Computed values

Compound & Symmetry & Theory & Remark & Result \\
\hline
Fe$_3$RhCo$_2$ & P4/mmm & PET-OMat-S (machine-learned potential) & - & C$_{44}$ 109.7 GPa; Poisson's ratio (Voigt–Reuss–Hill average) 0.323; longitudinal wave velocity of the polycrystalline aggregate 5.485 km s⁻¹; shear sound speed (polycrystalline) 2.805 km s⁻¹; Θ$_D$ (elastic) 406.3 K \\
ordered Ta$_{0.8}$Nb$_{0.2}$C & I4/m & SevenNet-l3i5 (machine-learned potential) & - & C$_{44}$ 115.2 GPa; Poisson's ratio (Voigt–Reuss–Hill average) 0.287; longitudinal wave velocity of the polycrystalline aggregate 6.429 km s⁻¹; shear sound speed (polycrystalline) 3.513 km s⁻¹; Θ$_D$ (elastic) 519.9 K \\
ordered Zr$_{0.5}$Ti$_{0.5}$Fe & P4/mmm & PET-OMat-S (machine-learned potential) & - & C$_{44}$ 58.15 GPa; Poisson's ratio (Voigt–Reuss–Hill average) 0.303; longitudinal wave velocity of the polycrystalline aggregate 5.972 km s⁻¹; shear sound speed (polycrystalline) 3.176 km s⁻¹; Θ$_D$ (elastic) 434.4 K \\
ordered RuGe$_{0.2}$Si$_{0.8}$ & P4/mmm & PET-OMAD-S (machine-learned potential) & - & C$_{44}$ 87.16 GPa; Poisson's ratio (Voigt–Reuss–Hill average) 0.309; longitudinal wave velocity of the polycrystalline aggregate 6.492 km s⁻¹; shear sound speed (polycrystalline) 3.415 km s⁻¹; Θ$_D$ (elastic) 489.4 K \\
Ni$_3$Al$_3$Ga & R$\bar{3}$m & MACE-MPA-0 (machine-learned potential) & - & C$_{44}$ 52.65 GPa; highest phonon frequency at q = 0 for the cell used in the calculation 368.2 cm⁻¹; Poisson's ratio (Voigt–Reuss–Hill average) 0.313; longitudinal wave velocity of the polycrystalline aggregate 6.181 km s⁻¹; shear sound speed (polycrystalline) 3.226 km s⁻¹; Θ$_D$ (elastic) 451.2 K \\
Ca$_2$Zn$_7$Ga & P$\bar{4}$m2 & PET-OMat-S (machine-learned potential) & - & C$_{44}$ 20.42 GPa; Poisson's ratio (Voigt–Reuss–Hill average) 0.361 \\
La$_6$RhCo & R$\bar{3}$ & SevenNet-0 (machine-learned potential) & - & C$_{44}$ 5.81 GPa; Poisson's ratio (Voigt–Reuss–Hill average) 0.424; longitudinal wave velocity of the polycrystalline aggregate 2.545 km s⁻¹; shear sound speed (polycrystalline) 0.925 km s⁻¹; Θ$_D$ (elastic) 98.07 K \\
Co$_2$Pt$_3$Ni & P4/mmm & EAM (force field) & - & C$_{44}$ 92.93 GPa; Poisson's ratio (Voigt–Reuss–Hill average) 0.373 \\
Nb$_2$W$_2$CN$_3$ & P3m1 & PET-OMat-S (machine-learned potential) & - & C$_{44}$ 186.9 GPa; Poisson's ratio (Voigt–Reuss–Hill average) 0.245 \\
TiPt$_2$Ga & P6$_3$/mmc & PET-OMat-S (machine-learned potential) & - & C$_{44}$ 25.31 GPa; Poisson's ratio (Voigt–Reuss–Hill average) 0.381; longitudinal wave velocity of the polycrystalline aggregate 4.330 km s⁻¹; shear sound speed (polycrystalline) 1.900 km s⁻¹; Θ$_D$ (elastic) 251.2 K \\
WPd5Cu4 & P4/mmm & EAM (force field) & doubtful: it relaxed to a cell whose proportions differ from the given one's by over 8% & C$_{44}$ 70.12 GPa; Poisson's ratio (Voigt–Reuss–Hill average) 0.378; longitudinal wave velocity of the polycrystalline aggregate 4.263 km s⁻¹; shear sound speed (polycrystalline) 1.888 km s⁻¹; Θ$_D$ (elastic) 262.4 K \\
Ta$_3$Pd$_2$ & I4/mmm & PET-MAD-S 1.6 (machine-learned potential) & - & C$_{44}$ 94.19 GPa; Poisson's ratio (Voigt–Reuss–Hill average) 0.376 \\